DFT results

With RPBE//rev-vdW-DF2, we obtain for loss of a C atom from CCHCHCHC* to give CHCHCHC* + C* on an Al-terminated θ-CuAl₂(001) slab a reaction barrier measured from the adsorbed reactant of 1.38 eV.
With LAK on r2SCAN geometries, we obtain for a Zn atom (bonded to 3 O and 1 H; to 4 O without the defect; 1.69 Å from the defect) at an O vacancy holding one H (charge +1; as H on metal; the missing O was bonded to 2 Ga and 2 Zn; nearest metals Zn at 1.6 Å, Zn at 2.2 Å, Ga at 2.3 Å, Ga at 2.6 Å and Ga at 3.5 Å) in amorphous phase of InGaZnO₄ (3 K/ps quench) (remark: such values missed their lab check; a learned potential made the glass) a C_Q (e²qQ/h) of ⁶⁷Zn of 18.3 MHz.
Calculations on interstitial H in amorphous Ga-Zn oxide (Ga:Zn = 2:1) (Fermi level at the conduction band minimum, against ½H2) with HISS (remark: a learned potential made the glass; not checked against measurements) yield a standard deviation of the formation energy over sites, charge state +1 of 0.28 eV, a standard deviation of the formation energy over sites, charge state -1 of 0.41 eV and a SD over sites of the formation energy E_f in the -1 charge state (non-hydride configurations excluded at -1) of 0.38 eV.
Calculations on Rh_Ge in diamond-cubic germanium in Fd3̄m (at the measured lattice, charge -1, atom: Ge with 1 Rh at 2.36 Å and 3 Ge at 2.40 to 2.47 Å, 2.4 Å from the defect) with r2SCAN meta-GGA yield a ground-state Bader charge of Ge of 0.03 e and a change in Ge Bader charge relative to the perfect crystal of 0.03 e.
With r2SCAN meta-GGA, we obtain for Oᵢ diffusion in copper in Fm3̄m (remark: this method missed its lab check on diffusivities) a migration barrier for 3D diffusion without ZPE correction of 0.60 eV and a ZPE-corrected migration barrier for 3D diffusion of 0.59 eV.
Calculations on CF₂C(O)O/Rh(211) with RPBE//rev-vdW-DF2 (remark: the same calculation in rev-vdW-DF2 missed its lab check) yield a formation energy referenced to gas-phase H₂O, CH₄, HF and H₂ of 5.18 eV.
Calculations on [MoO₂(H₂PO₄)(OH)(H₂O)₂]⁰(aq) (octahedral, singlet, ligand bound by 1 phosphoryl O, protonated at phosphoryl O ×2; ligand, in any protonation state: phosphate) with ωB97M-V/SMD//B3LYP-D4 with 12 explicit outer waters yield a total charge on the outer waters from IAO population analysis of 0.27 e.
Calculations on the surface reaction WCl₂_ads + H_ads → WCl_ads + HCl_ads on Si-terminated tetragonal WSi₂(112) with rev-vdW-DF2 (remark: this method missed its lab check) yield a transition-state energy relative to the separately adsorbed reactants of 1.68 eV.
Calculations on anatase-phase TiO₂ with 2 Ti replaced by V and 2 O replaced by N in a cell of 8 formula units (minimum-energy configuration among those examined, symmetry P21, at zero applied stress, ideal anatase axes ordered a ≤ b) with DFT-LDA (remark: not checked against measurements; includes local shifts around the defects) yield a mean Ti polar displacement along the a axis of 0.019 Å, a mean Ti polar displacement ⟨ub⟩ of 0.019 Å and a polar displacement parallel to c averaged over titanium sites of 0.000 Å.
Calculations on a Ga atom (neighbours O at 1.82, 1.86, 1.89 and 2.00 Å; nearest metal Ga at 2.84 Å; 1.82 Å from the defect) at an O vacancy (charge +1; the missing O was bonded to 2 Ga and 1 Zn; nearest metals Ga at 1.7 Å, Ga at 1.8 Å, Zn at 2.0 Å, Ga at 2.7 Å and Zn at 3.4 Å) in amorphous In-Ga-Zn oxide (In:Ga:Zn = 1:3:2) with r2SCAN meta-GGA (remark: a learned potential made the glass; this form is never the stable one in HSE06) yield an integrated s spin density within the atom's PAW sphere of 0.004 electrons, a p-orbital spin population in the atom's PAW sphere of 0.010 electrons and a local d spin magnetization in the PAW sphere of 0.007 electrons.
With HSE06 hybrid DFT, we obtain for H adatom on a freestanding 2H-WSe₂ monolayer (remark: the same atoms are lower as another defect; not checked against measurements) a ΔHf(q = 0) vs H₂ gas of 2.03 eV.
Calculations on gaseous ZrHF3 with ωB97X-D3(BJ) yield a μ_tot of 0.03 D.